CaYRh4Sn2 [P-6m2], (11-20) surface, 6.7 Å film / HSE12 / density of states within about 0.2 eV of the Fermi energy: 0.356 states/eV per atom
FeCo2 [C2/m, No. 12], (001) facet, 11.9 Å film / GGA-PBEsol / density of states within about 0.2 eV of the Fermi energy: 0.980 states/eV per atom / spin polarization near the Fermi level: -68.90 % / maximum site-projected spin moment: 2.651 μ_B
Au8Ag, (110) film, about 12 Å thick ({100} on the underlying cubic axes) / mBEEF / density of states within about 0.2 eV of the Fermi energy: 0.305 states/eV per atom
Ti2CoCu [Fm-3m, No. 225], (110) facet, 8.4 Å film / r2SCAN meta-GGA / density of states within about 0.2 eV of the Fermi energy: 0.878 states/eV per atom
RhCo3 [P4/mmm, No. 123], (110) facet, 3.6 Å film / GGA-PBEsol / density of states within about 0.2 eV of the Fermi energy: 1.411 states/eV per atom / spin polarization near the Fermi level: -43.26 % / maximum site-projected spin moment: 1.832 μ_B
BaMgCu2 [R-3m, No. 166] / DFT-LDA / density of states within about 0.2 eV of the Fermi energy: 0.571 states/eV per atom / mean Fermi speed: 5.280 10⁵ m/s
W2RuNi2Si4 [P3m1, No. 156] / r2SCAN meta-GGA / density of states within about 0.2 eV of the Fermi energy: 0.403 states/eV per atom
Hf5CoZn4 [P4/mmm, No. 123] / DFT-LDA / density of states within about 0.2 eV of the Fermi energy: 0.484 states/eV per atom
Pd2NiAu [R-3m, No. 166], (10-10) facet, 6.4 Å film / HSE06 hybrid DFT / density of states within about 0.2 eV of the Fermi energy: 0.276 states/eV per atom / spin polarization near the Fermi level: -22.13 % / maximum site-projected spin moment: 1.447 μ_B
Ni2AgIn2 [P3m1, No. 156], (11-20) facet, 6.4 Å film / r2SCAN meta-GGA / density of states within about 0.2 eV of the Fermi energy: 0.579 states/eV per atom
ZrMoTe4 [Cm] / r2SCAN meta-GGA / density of states within about 0.2 eV of the Fermi energy: 0.505 states/eV per atom
LaFe2C2 [Fddd], (010) surface, 8.5 Å film / r2SCAN meta-GGA / density of states within about 0.2 eV of the Fermi energy: 0.474 states/eV per atom
CuZnAs [P-3m1], (0001) surface, 14.4 Å film / MVS / density of states within about 0.2 eV of the Fermi energy: 0.385 states/eV per atom
NbPdSi [P-62m], (10-10) surface, 9.2 Å film / r2SCAN meta-GGA / density of states within about 0.2 eV of the Fermi energy: 0.559 states/eV per atom
TiAg, (101)-oriented film, about 14 Å thick, with Cu for the outermost Ag / GGA-PBEsol / density of states within about 0.2 eV of the Fermi energy: 0.748 states/eV per atom
Pd7CuAs2 [I4/mmm, No. 139], (100) facet, 7.9 Å film / GGA-PBEsol / density of states within about 0.2 eV of the Fermi energy: 0.578 states/eV per atom